Calculated properties

Task: estimate the LDA result for Pb2Si3C3Sn2 (R3m) (at 4 gigapascals).
Answer: density of states within about 0.2 eV of the Fermi level 0.265 states/eV per atom

Q: What does r2SCAN+rVV10 give for HfMoN2 (P-6m2)?
A: The density of states within about 0.2 eV of the Fermi level is 0.560 states/eV per atom and the mean Fermi velocity is 2.818 10⁵ m/s.

Q: What does PBE give for ZrVMo2Si4 (Pmm2)?
A: The density of states within about 0.2 eV of the Fermi level is 0.595 states/eV per atom.

Q: What does WC give for PtCuSn2 (Pnnm) (+3% biaxial strain in the (001) plane)?
A: The density of states within about 0.2 eV of the Fermi level is 0.391 states/eV per atom.

Task: estimate the WC result for Hg3NF3 (Pm-3m).
Answer: density of states within about 0.2 eV of the Fermi level 0.112 states/eV per atom

Task: estimate the PBE result for ZrPdSi2 (Pmn2_1) (with the lattice vectors of ZrNiSi2).
Answer: density of states within about 0.2 eV of the Fermi level 0.252 states/eV per atom

Task: estimate the r2SCAN+rVV10 result for In4PAsSb2 (R3m) (remark: doubtful).
Answer: density of states within about 0.2 eV of the Fermi level 0.024 states/eV per atom

Task: estimate the TPSS result for TaMoN2 (P-6m2).
Answer: density of states within about 0.2 eV of the Fermi level 0.472 states/eV per atom and mean Fermi velocity 4.616 10⁵ m/s

Task: estimate the TPSS result for Cd3Zn (Pm-3m).
Answer: density of states within about 0.2 eV of the Fermi level 0.347 states/eV per atom

Q: What does PW91 give for Cd2CuO3 (Immm)?
A: The density of states within about 0.2 eV of the Fermi level is 0.140 states/eV per atom.

Q: What does LDA give for ordered Sn0.5Si1.5GeC (Cm) (ε_biax = +0.5% in the (001) plane)?
A: The density of states within about 0.2 eV of the Fermi level is 0.055 states/eV per atom.

Task: estimate the PBE+SOC result for CdSnSbBi (R3m) (ε_biax = +1.5% in the (0001) plane).
Answer: density of states within about 0.2 eV of the Fermi level 0.148 states/eV per atom

Q: What does LDA give for B32 LiZn?
A: The density of states within about 0.2 eV of the Fermi level is 0.291 states/eV per atom and the mean Fermi velocity is 10.50 10⁵ m/s.

Task: estimate the PBE result for ordered Hf0.5Zr0.5NbN2 (P2/m) (ε_biax = +0.8% in the (001) plane).
Answer: density of states within about 0.2 eV of the Fermi level 0.347 states/eV per atom

Q: What does PBE+D3(BJ) give for SnOS (P4/nmm) (on the lattice of MoOS)?
A: The density of states within about 0.2 eV of the Fermi level is 0.395 states/eV per atom.

Q: What does rSCAN give for trigonal BaSi2 (P-3m1)?
A: The density of states within about 0.2 eV of the Fermi level is 0.293 states/eV per atom and the mean Fermi velocity is 5.828 10⁵ m/s.